Simulation summary

BaLa2 (space group I4/mmm) | r²SCAN | maximum ρλ over the transport axes 47.9 ×10⁻¹⁶ Ω m²
Sr8PdCu2 (space group C2/m) | r2SCAN+rVV10 | maximum ρλ over the transport axes 62.2 ×10⁻¹⁶ Ω m²
orthorhombic intermetallic NiPd5 (space group Cmmm, orthorhombic) | r²SCAN | maximum ρλ over the transport axes 10.0 ×10⁻¹⁶ Ω m² | transport spin polarisation 32 %
tetragonal intermetallic Hf2Bi (space group I4/mmm, tetragonal) | r²SCAN | maximum ρλ over the transport axes 23.4 ×10⁻¹⁶ Ω m²
orthorhombic La2AgO (lanthanum silver oxide) (space group Cmcm, orthorhombic) | r²SCAN | maximum ρλ over the transport axes 57.3 ×10⁻¹⁶ Ω m²
orthorhombic intermetallic V3Co2Pt2 (space group Cmmm, orthorhombic) | r²SCAN | maximum ρλ over the transport axes 30.3 ×10⁻¹⁶ Ω m² | transport spin polarisation -17 %
rhombohedral intermetallic La3Rh2 (space group R-3, rhombohedral) | r²SCAN | maximum ρλ over the transport axes 39.2 ×10⁻¹⁶ Ω m² | transport spin polarisation -6 %
monoclinic intermetallic Y3Cu3Al (space group C2/m, monoclinic) | r²SCAN | maximum ρλ over the transport axes 59.7 ×10⁻¹⁶ Ω m²
monoclinic intermetallic Ba2Mg3Zn2 (space group C2/m, monoclinic) | r²SCAN | maximum ρλ over the transport axes 31.0 ×10⁻¹⁶ Ω m² | transport spin polarisation -6 %